Formula  Symmetry  Theory  Result
La2Ir2Zn3  C2/m  DFT (r2SCAN)  electrons per atom (filled shells, La 5d) 2.5; band centre from the Fermi level (filled shells, La 5d) -2.62 eV; electrons per atom (filled shells, La 4f) 0.2; band centre from the Fermi level (filled shells, La 4f) -1.85 eV; electrons per atom (filled shells, Ir 5d) 8.3; band centre from the Fermi level (filled shells, Ir 5d) -2.49 eV
tetragonal CuAl5  P4/mmm  DFT (r2SCAN)  resistivity times mean free path along worst axis 7.78 ×10⁻¹⁶ Ω m²
cubic HfMnFeAl  F-43m  DFT (r2SCAN)  magnetisation 0.79 T; spin polarisation at Fermi level 48 %
rhombohedral Pd2PtAu2  R-3m  DFT (r2SCAN)  nearest neighbours (Pd–Pt) 2.77 Å; nearest neighbours (Au–Au) 2.82 Å
orthorhombic GdIrSi  Pnma  DFT (r2SCAN)  magnetisation 1.54 T; spin polarisation at Fermi level 14 %
tetragonal Y2IrCu3Ge4  P-4m2  DFT (r2SCAN)  mean Bader charge (Y) 1.74 e; mean Bader charge (Ir) -1.19 e; mean Bader charge (Cu) -0.31 e; mean Bader charge (Ge) -0.34 e
monoclinic Ca2PdP  P21/m  DFT (r2SCAN)  plasma frequency 2.23 eV; rms Fermi velocity 2.71 ×10⁵ m/s; resistivity times mean free path 29.1 ×10⁻¹⁶ Ω m²; lowest plasma frequency 1.23 eV; highest plasma frequency 2.78 eV; resistivity times mean free path along best axis 21.2 ×10⁻¹⁶ Ω m²
monoclinic ScPaS4  C2/m  r2SCAN+rVV10  energy of formation -1.91 eV/atom
Zr2Zn  I4/mcm  DFT (r2SCAN)  bulk modulus 105 GPa
tetragonal SrNiRuSi2  I-4m2  DFT (r2SCAN)  elastic constant (C11) 213 GPa; elastic constant (C12) 77.6 GPa; elastic constant (C13) 52.8 GPa; elastic constant (C33) 68.4 GPa; elastic constant (C44) 79.7 GPa; elastic constant (C66) 99.5 GPa
monoclinic KMgFe(PO4)2  P21/c  r2SCAN+U  electrons per atom (filled shells, K 3p) 6.0; band centre from the valence band top (filled shells, K 3p) -11.14 eV; electrons per atom (filled shells, Fe 3d) 5.6; band centre from the valence band top (filled shells, Fe 3d) -5.61 eV; electrons per atom (filled shells, P 3p) 1.0; band centre from the valence band top (filled shells, P 3p) -5.01 eV
tetragonal YRh4Sn6  I-42m  DFT (r2SCAN)  resistivity times mean free path along worst axis 31.9 ×10⁻¹⁶ Ω m²